When tetragonal Zr-Fe-Zn compound Zr$_5$FeZn$_4$ (space group P4/mmm) is calculated with DFT-PBEsol, the E$_{form}$ is -0.28 eV per atom.
When the (010) orthorhombic Y-Pd-Cu-Al compound Y$_2$PdCuAl$_4$ surface (space group Amm2) (10.6 Å film) is calculated with DFT-HSE06, the calculated band gap is 0.00 eV.